Calculated properties

formula	space group	theory	result	experiment
AuOBr	Cmme, No. 67	r2SCAN+D4	volumetric mass density 6.57 g/cc; decomposition energy ΔE_d (compound minus competing phases) 44 meV/atom	-
La₂CrO₂Br₄	P1̄, No. 2	r2SCAN+U	volumetric mass density 5.12 g/cc; decomposition energy ΔE_d (compound minus competing phases) 52 meV/atom	-
LaNiBi₂	P4/nmm, No. 129	r²SCAN	volumetric mass density 9.70 g/cc; decomposition energy ΔE_d (compound minus competing phases) 33 meV/atom; cohesive energy 3.91 eV/atom; Fermi-level density of states 0.73 per eV per atom	-
CaAu₃Si₂	P6/mmm, No. 191	r²SCAN	volumetric mass density 9.93 g/cc; cohesive energy 3.86 eV/atom; Fermi-level density of states 0.32 per eV per atom	-
Cs2HgI4	P21/m	r2SCAN+rVV10	volumetric mass density 4.90 g/cc; decomposition energy ΔE_d (compound minus competing phases) -5 meV/atom; cohesive energy 2.36 eV/atom	-
L21 Ru₂NbAl	-	r²SCAN	volumetric mass density 9.18 g/cc; decomposition energy ΔE_d (compound minus competing phases) -185 meV/atom; cohesive energy 6.40 eV/atom; Fermi-level density of states 0.04 per eV per atom	-
hexagonal WC	P-6m2	r²SCAN	volumetric mass density 15.62 g/cc; decomposition energy ΔE_d (compound minus competing phases) -173 meV/atom; Fermi-level density of states 0.137 per eV per atom	density 15.7 g/cm³ (simple hexagonal)
K₂Au₇Zn₃	P6̄m2, No. 187	r²SCAN	volumetric mass density 11.04 g/cc; cohesive energy 2.78 eV/atom; Fermi-level density of states 0.34 per eV per atom	-